Computed values

The etch step *OH + *OH → *O + H2O(g) (H2O forming from OH and a neighbouring OH; once the site has reacted with 2 HF) on bare α-Al2O3(1-102) (1.22 nm² cell) was studied in r²SCAN+rVV10, where its change in the cell's outward dipole (at the transition state, from the surface before the step) equals -0.10 e Å, its highest occupied level of the slab (after the step, with any gaseous product gone, relative to vacuum) equals -7.62 eV, its lowest unoccupied level of the slab (after the step, with any gaseous product gone, relative to vacuum) equals -3.65 eV and its change in the cell's outward dipole (after the step, with any gaseous product gone, from the surface before the step) equals -0.40 e Å.

A defect pair of B substituting for C and P substituting for C in 4H-SiC (4H polytype, charge +1, spin 1/2, on the quasi-cubic site of C and the quasi-cubic site of C, about C1 symmetry, nucleus: Si with 3 C at 1.87 to 1.88 Å and 1 B at 2.01 Å, 2.01 Å from the atom with the most spin) was studied in r²SCAN on HSE06 geometries (remark: the isotropic part lacks core polarization), where its isotropic ²⁹Si hyperfine coupling a equals -36.8 MHz and its axial ²⁹Si hyperfine coupling b (A∥ = a + 2b) equals -20.0 MHz.

Within transition-state theory on HSE06-D3(BJ)//r²SCAN+rVV10 with a ωB97M-V cluster correction, the etch step (*O)SiF3 + HF(g) + NH3(g) → *OH + NH3(g) + SiF4(g) (HF breaking the last Si-O back bond, with NH3 as the proton's relay; once the site has reacted with 2 HF) on α-cristobalite SiO2(101) with 4.9 F per nm² (1.63 nm² cell) (remark: r2SCAN+rVV10 missed its lab check on barriers; a barrierless path may exist; a higher saddle may lie on the way; the products lie above the transition state; the saddle covers only a later part of the step) is found to have a log10 of the rate constant of crossing the barrier in s⁻¹ (from the start of the path, 25 °C) of 5.0, a log10 of the rate constant of crossing the barrier in s⁻¹ (from the start of the path, 250 °C) of 8.4 and a log10 of the rate constant of crossing the barrier in s⁻¹ (from the start of the path, 600 °C) of 10.2.

Au on Si's site next to interstitial Fe in diamond cubic Si (Fd-3m) (charge -1, spin 2, about Cs symmetry, nucleus: Si with 3 Si at 2.34 to 2.39 Å, 1 Au at 2.44 Å and 1 Fe at 2.63 Å, 2.63 Å from the atom with the most spin, mean of 2 alike) was studied in HSE06 (remark: the ground state is unsure; the isotropic part lacks core polarization), where its isotropic ²⁹Si hyperfine coupling a equals -22.6 MHz and its axial ²⁹Si hyperfine coupling b (A∥ = a + 2b) equals -4.31 MHz.

An O atom (bonded to 2 Ga and 1 Zn; to 2 Ga and 2 Zn without the defect; 2.45 Å from the defect) at an O vacancy holding two H (charge +2; as one H on metal and a hydroxyl; the missing O was bonded to 1 In, 2 Ga and 1 Zn; nearest metals Ga at 1.7 Å, Zn at 2.0 Å, In at 2.2 Å, Ga at 2.9 Å and In at 3.8 Å) in amorphous indium gallium zinc oxide with an atomic ratio of In:Ga:Zn = 2:1:1 was studied in HSE06 on r²SCAN geometries (remark: such values missed their lab check; a learned potential made the glass), where its quadrupole coupling C_Q of ¹⁷O equals 5.05 MHz.

Within HSE06 on r²SCAN+rVV10 geometries, tetragonal (P42/nmc) ZrO2 with Gd on 12.5% of the cation sites and F on 6.25% of the anion sites (stress-free, one quasi-random Zr28Gd4O60F4 cell) (remark: the same calculation in r2SCAN+rVV10 missed its lab check) is found to have an energy relative to the polar Pca21 phase of 14.8 meV per formula unit.

[Zr(OH)2(H2O)6]²⁺(aq) + C6H6O(aq) ⇌ [Zr(C6H5O)(OH)(H2O)6]²⁺(aq) + H2O (ligand, in any protonation state: phenolate) was studied in ωB97M-V/SMD//B3LYP-D4 with no outer waters (remark: not checked against measurements, and ωB97M-V/SMD's mean absolute error on binding constants is 9.3 log units), where its log10 of the equilibrium constant at 25 °C equals 1.0 and its standard Gibbs energy of reaction at 25 °C equals -6.0 kJ/mol.

gaseous MgCl(NEtMe) (name: chloro(ethylmethylamido)magnesium) was studied in binary-encounter-Bethe (BEB) theory on G0W0 levels//ωB97X-D3(BJ) (remark: this method missed its lab check), where its peak total electron-impact ionization cross section equals 17.7 Å².